[DFT (PBEsol)] TiNb2N3 (P-6m2) (remark: doubtful): resistivity from phonons at 300 K (along c) = 121.9 μΩ cm